DFT results

Q: What does r2SCAN meta-GGA give for LaHfSbO6 (space group P312)?
A: The shear modulus is 57 GPa and the Young's modulus is 151 GPa.

Task: estimate the r2SCAN+rVV10 result for In4W6N9 (space group R3m).
Answer: cell volume per atom 12.4 Å^3/atom

Q: What does r2SCAN meta-GGA give for Hf2GeN (10-12) (space group P6_3/mmc)?
A: The γ_surf is 1.77 J/m^2.

Task: estimate the r2SCAN meta-GGA result for Mg10Zn10W6ON24Te (space group P3).
Answer: ion-clamped dielectric constant (r²SCAN) 5.58

Task: estimate the r2SCAN meta-GGA result for ThPt3 (space group P6_3/mmc).
Answer: ρ_calc 18.05 g cm⁻³, signed distance to the hull of all other phases (positive above) -40 meV atom⁻¹, energy of cohesion 6.90 eV per atom and total DOS at the Fermi energy 0.16 per eV per atom

Q: What does r2SCAN meta-GGA give for the (211) surface of FeAlCrO4 (space group Imma) (remark: may be polar)?
A: The γ_surf is 1.56 J/m^2.

Task: estimate the HSE06 hybrid DFT result for NiNbF8 (space group P2/c).
Answer: computed band gap 2.25 eV

Q: What does r2SCAN+rVV10 give for MgIn4Al2SiP8 (10-1) (space group P2) (remark: may be polar)?
A: The γ_surf is 0.97 J/m^2.